Task: estimate the B3LYP-D4/C-PCM result for the intermediate in the aqueous cleavage of the Si-C bond of Si(OH)3-CH3 (a cluster model of a low-k organosilicate) by HF (1 further explicit water, etchant at 1 mol/L, associative path; at this point: adduct).
Answer: length of the Si–C bond to the leaving group 1.896 angstrom, internuclear separation R(Si–F) of the new bond 1.807 angstrom and angle between the newly formed bond and the leaving-group bond 91 deg

Task: estimate the ωB97X-D3(BJ) result for the transition state of the gas-phase ligand exchange Ru(CH3)Cp(CO)2 + SiH3N(CH3)2 → Ru(N(CH3)2)Cp(CO)2 + SiH3CH3 (on the S = 0 spin surface).
Answer: Si···C separation in the nascent bond 2.16 angstrom and Mayer bond order of the incipient Si···C bond 0.65

Q: What does ωB97X-D3(BJ) give for the gas-phase protolysis SiI(CH3)3 + HI → SiI2(CH3)2 + CH4?
A: The reacting Si-C bond length in reactant 1 is 1.86 angstrom, the Mayer bond order in reactant 1 of the Si–C bond involved in the reaction is 1.16, the Si Hirshfeld charge (first reactant) is 0.35 e, the bond distance d(H–I) (reactant 2, reacting bond) is 1.61 angstrom and the H-I Mayer BO (reacting bond, reactant 2) is 0.99.

Q: What does ωB97X-D3(BJ) give for the transition state of the gas-phase reaction MoH2Cp2 + Si(CH3)(OSiH3)3 → MoH2(CH3)Cp + Si(OSiH3)3(cyclo[CHCHCHCHCH]) (singlet path, step 1 of 2; second reactant: a molecular model of a methyl; surface modeled: a low-k organosilicate)?
A: The Si–C separation for the bond created by the reaction is 3.01 angstrom and the bond order (Mayer) of the Si–C bond formed on going from reactants to products is 0.07.

Task: estimate the B3LYP-D4/C-PCM result for the second transition state in the aqueous cleavage of the Si-C bond of Si(OSiH3)2(OH)-CH3 (a cluster model of a low-k organosilicate) by water (helped by NH3) (3 further explicit waters, etchant at 1 mol/L, associative path; at this point: Si-C breaks and H transfer).
Answer: length of the Si–C bond to the leaving group 2.539 angstrom and imag. freq. (abs. value) 926 cm-1

Q: What does ωB97X-D3(BJ) give for the post-reaction complex of the silylation Ga(CH3)3 + Si2Cl6 → Ga(SiCl3)(CH3)2 + SiCl3CH3 in the gas phase (multiplicity: singlet)?
A: The Si–C separation for the bond created by the reaction is 1.83 angstrom and the bond order (Mayer) of the Si–C bond formed on going from reactants to products is 1.20.

Task: estimate the B3LYP-D4/C-PCM result for the intermediate in the aqueous oxidation of the Si-C bond of Si(OSiH3)2(OH)-CH3 (a cluster model of a low-k organosilicate) by peracetic acid (3 further explicit waters, etchant at 1 mol/L, multistep oxidation; at this point: adduct).
Answer: length of the Si–C bond to the leaving group 1.856 angstrom

Task: estimate the B3LYP-D4/C-PCM result for the first intermediate in the aqueous cleavage of the Si-C bond of SiF3-C2H5 (a cluster model of a low-k film, as made or after a plasma) by HF2⁻ (3 further explicit waters, etchant at 1 mol/L, associative path; at this point: adduct).
Answer: length of the Si–C bond to the leaving group 1.870 angstrom